Calculated properties

When the (010) face of (NO)(PF6) (Cm, No. 8) is calculated with r2SCAN+rVV10, the surface energy is 0.21 J/m².
When LuS2 (201) (Pnma, No. 62) is calculated with r2SCAN+rVV10, the surface energy is 0.68 J/m².